First-principles data

B-vanadium pentoxide [#15], Ge(V), 1/8 substitution / DFT-HSE06 / theoretical largest eigenvalue gap in the neighborhood of the Fermi level: 2.834 eV / theoretical HOMO-LUMO gap: 0.000 eV; vs measured: undoped V2O5 (Pmmn): band gap 2.1 eV